Simulation summary

formula; space group; functional; 400–700 nm absorption cross section per volume of a sphere in water in the small-particle limit [μm²/μm³]; 700–1350 nm absorption cross section per volume of a sphere in water in the small-particle limit [μm²/μm³]
Ag₃LaSr₂; Cmmm; r²SCAN; 32; 11
SrPdGa; Pbcm; r²SCAN; 24; 5.0
NiMnSc; Imma; r²SCAN; 16; 4.5
MoMgB₄; P6/mmm; r²SCAN; 17; 5.1
Zn₃CuPd₄La₂; P4̄m2; r²SCAN; 21; 5.3
In₃Rh₂Mg₂; C2/m; r²SCAN; 18; 6.1
BaSr3Pd; Pm-3m; r²SCAN; 46; 9.9
Y₈NTe₄S₃; R3̄m; r²SCAN; 23; 8.4
Zn₆PtIr₂; P6/mmm; r²SCAN; 21; 7.2
SnMoW; I4/mmm; r²SCAN; 6.6; 1.8
MgScY; Cmcm; r²SCAN; 21; 5.9
Zn₂RhNb; Pmmn; r²SCAN; 14; 3.2